Relaxed structures from a DFT study of the gas-phase abstraction ReF6 + CH3 → ReF5 + CH3F

They can include metastable forms and fragments. Learned potentials proposed many of the starting structures.

The products' complex (1 C, 6 F, 3 H and 1 Re atoms, triplet), relaxed in ωB97X-D3(BJ):
11
pbc="F F F"
Re -0.262 0.954 0.88
F -1.712 0.687 -0.261
F 1.293 1.067 1.88
F 0.934 -0.137 -0.696
F 0.141 2.53 -0.002
F -1.263 1.828 2.172
F -0.584 -0.745 1.583
C 0.441 -1.351 -1.292
H -0.509 -1.101 -1.78
H 1.213 -1.659 -2.006
H 0.308 -2.073 -0.478

The products' complex (1 C, 6 F, 3 H and 1 Re atoms, triplet), relaxed in ωB97X-V:
11
pbc="F F F"
Re -0.25 0.934 0.868
F -1.712 0.655 -0.255
F 1.309 1.059 1.856
F 0.898 -0.121 -0.651
F 0.136 2.505 -0.029
F -1.239 1.82 2.162
F -0.567 -0.756 1.588
C 0.428 -1.332 -1.283
H -0.497 -1.072 -1.812
H 1.236 -1.63 -1.963
H 0.258 -2.061 -0.481

The reactants' complex (1 C, 6 F, 3 H and 1 Re atoms, triplet), relaxed in ωB97X-D3(BJ):
11
pbc="F F F"
Re 0.316 -1.416 -0.03
F -0.688 -0.48 -1.216
F -0.698 -0.76 1.365
F -0.865 -2.801 -0.233
F 1.333 -2.073 -1.422
F 1.309 -2.382 1.149
F 1.516 -0.052 0.192
C -0.555 2.488 0.048
H 0.498 2.776 0.022
H -1.183 2.634 -0.833
H -0.983 2.066 0.959
